Simulation summary

stepped Rh(100) surface with a single Mg adatom at a close-packed step by r2SCAN+rVV10 (remark: this method missed its lab check on metal adatoms; the program warned about an electronic state; the slab's magnetism may be an artefact) -> adsorption energy at the step's foot, from the free atom (negative if bound) -3.733 eV
NO/RuAl(110) with mixed Al/Ru termination by rev-vdW-DF2 -> zero-point energy change on adsorption 0.08 eV, net Bader charge on the adsorbate -0.34 e, work function change on adsorption (one adsorbate per 1.01 nm²) 0.09 eV, highest harmonic wavenumber of the adsorbate 1767 cm-1
Br/W(110) with 10.6 Br atoms nm⁻² adsorbed on the originally clean surface, reaction HBr(g) → Br(surface) + 1/2 H2(g), 0.85 nm² cell by r2SCAN+rVV10 (remark: this method missed its lab check) -> mean reaction energy (from zero up to this coverage) -1.63 eV
bare hexagonal La2O3(0001), band of the Hf-Cl stretch of Cl bonded to Hf (mixed with the La-O stretch of O bonded to Hf and two La; one mode per cell) at the reacting site after the step HfCl4 → HfCl3* + Cl*, 1.2 nm² cell by rev-vdW-DF2 (remark: such values missed their lab check in r2SCAN+rVV10; other bonds also changed, which the equation doesn't show; the product may have lower forms) -> harmonic wavenumber 358 cm-1
amorphous SiO2 between TaN(001) electrodes with 4.0 more O per nm², Ta atom (bonded to 6 N at 1.78 to 2.54 Å; bonded to the added N; in the electrode's outer plane) at interstitial N (2.0 Å into the amorphous SiO2 from the electrode's outer plane) in a stack by PBEsol ΔSCF on r2SCAN geometries (remark: atoms' shifts narrowly missed their lab check; one small model of the interface; atoms move off their sites) -> core-level Ta 4f binding-energy shift (relative to the same atom without the defect) 0.25 eV, initial-state part of the Ta 4f shift (relative to the same atom without the defect) -0.13 eV, final-state (screening) part of the Ta 4f shift (relative to the same atom without the defect) 0.38 eV
zinc blende ZnS (space group F-43m, no. 216), As_i by r2SCAN with HSE06 band edges + a polaron self-interaction correction (remark: a lower state may be missing; may be too deep; a charge may not be stable; the host's gap may be too narrow) -> transition level above valence band (0/-1) 2.21 eV, transition level below conduction band (0/-1) 1.17 eV
gas-phase reaction Mo(CO)5 + SiH(OSiH3)3 → MoH(Si(OSiH3)3)(CO)5, second reactant: a molecular model of a hydride; surface modeled: silica by PW6B95-D3(BJ)//ωB97X-D3(BJ) (remark: not checked against measurements; the bond is only partly broken in the product) -> reaction enthalpy at 298 K -73.0 kJ/mol
non-crystalline In–Ga–Zn oxide with [In]:[Ga]:[Zn] = 2:3:1, O atom (bonded to 1 In and 3 Ga; 3.13 Å from the defect) at an O vacancy (charge 0; the missing O was bonded to 1 In and 2 Ga; nearest metals Ga at 1.5 Å, In at 1.9 Å, Ga at 2.4 Å, Ga at 3.3 Å and Ga at 3.7 Å) by r²SCAN (remark: such values missed their lab check; a learned potential made the glass) -> quadrupole coupling C_Q of ¹⁷O -3.24 MHz, field-gradient asymmetry η 0.24
SH/H-terminated Ge(100)-(2×1) (one of each per dimer, all SH on one side of the row), etch step (*Ge)2(*GeH)Ge(SH) + HF(g) → (*Ge)2(*GeH)GeF + H2S(g) (HF replacing SH), at the Ge that starts bonded to S at 2.27, Ge at 2.45, Ge at 2.46 and Ge at 2.51 Å, whose 2.27 Å bond breaks, 1.28 nm² cell by r2SCAN+rVV10 -> Ge-F distance at the transition state (a bond that the reaction forms) 2.15 Å, S-H distance at the transition state (a bond that the reaction forms) 1.41 Å, F-H distance at the transition state (a bond that the reaction breaks) 1.54 Å, Ge-S distance at the transition state (a bond that the reaction breaks) 2.55 Å, lower bound on the transition state's imaginary frequency 332 cm-1
pristine (0001) facet of Re, ordered monolayer of the thiol C12H26S (R-SH → RS* + ½ H2, R = dodecyl), 5.08 molecules per nm², 1 per cell by optB88-vdW on rev-vdW-DF2 geometries (remark: not checked against measurements; noisy by about 0.05 eV) -> work function of the uncoated surface 5.25 eV
(10-10) surface of AlN with one OH bonded to each outermost aluminum atom and one H to each outermost nitrogen atom, etch step *NH + HI(g) → I (held as an anion, near the surface but with no covalent bond to it) + *NH-H (HI splitting its H-I bond), 0.93 nm² cell by r2SCAN+rVV10 (remark: the surface is metastable, as it has a lower form) -> highest occupied level of the slab (before the step, relative to vacuum) -6.95 eV, lowest unoccupied level of the slab (before the step, relative to vacuum) -1.85 eV
tetragonal perovskite BaTiO3, Er_Ba, with the pure elements as reservoirs by rev-vdW-DF2 with HSE06 band edges (remark: the perfect host is probably unstable at 0 K; the guest's 4f shell is frozen; not checked against measurements) -> formation energy with Fermi level in mid gap -1.40 eV, most stable charge with Fermi level in mid gap 1 e